{"compound": "hexagonal pentatitanium trisilicide", "space_group": "P63/mcm, hexagonal", "system": "B interstitial, most stable site, B next to 6 Ti", "method": "DFT (r2SCAN)", "vibrational energy ħω of B in the fixed host (lowest of three modes) [meV]": 66, "vibrational energy ħω of B in the fixed host (middle of three modes) [meV]": 68, "vibrational energy ħω of B in the fixed host (highest of three modes) [meV]": 68}
{"compound": "cubic hafnium carbide", "space_group": "Fm-3m, cubic", "system": "B bound to the C vacancy, B next to 6 Hf", "method": "DFT (r2SCAN)", "vibrational energy ħω of B in the fixed host (lowest of three modes) [meV]": 74, "vibrational energy ħω of B in the fixed host (middle of three modes) [meV]": 74, "vibrational energy ħω of B in the fixed host (highest of three modes) [meV]": 74}